Q: What does r2SCAN give for tetragonal CuIrTi2Zr2 (P4/mmm) ((1+1) SL)?
A: The heat of formation is -0.43 eV per atom.

Q: What does PET-OMat-S (machine-learned potential) give for rhombohedral Ag3Cu3Pt2 (R-3m) ((1+1) SL)?
A: The heat of formation is 0.01 eV per atom.

Task: estimate the MACE-MPA-0 (machine-learned potential) result for Pt4CuAl3 (Pmmm).
Answer: mean atomic volume 14.3 Å³/atom

Q: What does PET-OMat-S (machine-learned potential) give for tetragonal GaAlCoIr2FeMn2 (P-4m2) ((2+2) SL)?
A: The Voigt–Reuss–Hill shear modulus is 85.51 GPa, the Hill-averaged Young's modulus is 222.9 GPa, the elastic tensor component C11 is 332.8 GPa, the elastic tensor component C12 is 75.33 GPa, the elastic tensor component C13 is 158.7 GPa and the elastic tensor component C33 is 252.2 GPa.

Task: estimate the PBEsol result for hexagonal Sn2Pu (P6/mmm).
Answer: total magnetic moment per atom 1.94 Bohr magnetons per atom

Q: What does r2SCAN give for tetragonal CoTi4 (I4/m)?
A: The electronic DOS in a window of about ±0.4 eV centered on the Fermi energy is 1.211 states/eV per atom.

Task: estimate the r2SCAN result for tetragonal Hg2OTe (I-42d).
Answer: mean atomic volume 25.1 Å³/atom

Task: estimate the PBEsol result for trigonal Ir2NbTiSiGe (P3m1) ((1+1) SL).
Answer: Voigt–Reuss–Hill shear modulus 100.9 GPa, Hill-averaged Young's modulus 264.9 GPa, max. Γ phonon freq. (computed cell) 350.4 cm-1, Poisson's ratio (Voigt–Reuss–Hill average) 0.312, v_L (polycrystal) 5.594 km/s and aggregate shear-wave velocity V_S 2.923 km/s

Task: estimate the PBEsol result for tetragonal Pb2RuFeNb2Li2 (P-4m2) ((1+1) SL).
Answer: orientationally averaged effective hole mass (harmonic average) 0.992 m0

Task: estimate the PBEsol result for ScNiGa (Imma).
Answer: aggregate shear-wave velocity V_S 3.275 km/s and Debye temperature Θ_D from the average sound velocity 442.3 K

Task: estimate the HSE06 result for orthorhombic V4TaZr (Pmma) ((2+2) SL) (remark: doubtful: this method may have relaxed the cell to another structure than the given one).
Answer: electronic DOS in a window of about ±0.4 eV centered on the Fermi energy 0.988 states/eV per atom, Voigt–Reuss–Hill shear modulus 40.74 GPa and Hill-averaged Young's modulus 113.5 GPa

Q: What does HSE06 give for tetragonal ordered NaSr0.5Ca0.5Sb (P-4m2) ((1+1) SL)?
A: The heat of formation is -0.88 eV per atom.

Task: estimate the HSE06 result for triclinic LaBrClI (P-1) ((2+2) SL).
Answer: calculated band gap 3.97 eV

Q: What does MACE-MPA-0 (machine-learned potential) give for Zr2PtCo3Si2Ge2 (Pmm2) (1 + 1 superlattice)?
A: The mean atomic volume is 14.8 Å³/atom.

Task: estimate the PET-OMat-S (machine-learned potential) result for monoclinic Cu2NiCoLa2Si4 (P21/m) ((2+2) SL).
Answer: Voigt–Reuss–Hill shear modulus 57.56 GPa, Hill-averaged Young's modulus 147.4 GPa, Poisson's ratio (Voigt–Reuss–Hill average) 0.281, v_L (polycrystal) 5.453 km/s, aggregate shear-wave velocity V_S 3.009 km/s and Debye temperature Θ_D from the average sound velocity 391.5 K

Task: estimate the LDA result for orthorhombic ordered Cd0.5Hg0.5Ru2P (Amm2) ((1+1) SL).
Answer: electronic DOS in a window of about ±0.4 eV centered on the Fermi energy 0.690 states/eV per atom

Task: estimate the PET-OMat-S (machine-learned potential) result for tetragonal CoVSi2 (P4/nmm).
Answer: heat of formation -0.45 eV per atom

Q: What does WC give for orthorhombic FeSrO2 (Cmcm) (remark: doubtful: it includes the strain energy of another functional's geometry)?
A: The heat of formation is -2.07 eV per atom.

Q: What does SCAN give for MgSnSbAs (Cc)?
A: The calculated band gap is 0.57 eV.

Task: estimate the r2SCAN result for orthorhombic NiTaP (Pnma).
Answer: heat of formation -0.80 eV per atom

Task: estimate the HISS+SOC result for Sr4AgAuO4F2 (C2/m).
Answer: calculated band gap 4.34 eV

Q: What does AM05 give for Cu3Au-type Pt3Ti (remark: doubtful: the average over energy may be far from the value at the Fermi level itself, and can even change the other way)?
A: The electronic DOS in a window of about ±0.4 eV centered on the Fermi energy is 0.750 states/eV per atom.

Task: estimate the rev-vdW-DF2 result for orthorhombic ordered HfI2.5Br0.5 (Amm2).
Answer: calculated density 6.228 g cm⁻³, mean NN distance 2.811 Å, unit-cell parameter a 6.342 Å, b lattice parameter 12.62 Å, lattice constant c 7.136 Å and mean interatomic distance between hafnium and its 7 nearest neighbouring atoms 2.895 Å

Task: estimate the PET-MAD-S 1.6 (machine-learned potential) result for Na2Sr2ZnHgBi2 (P-4m2) (2 + 2 superlattice).
Answer: heat of formation -0.58 eV per atom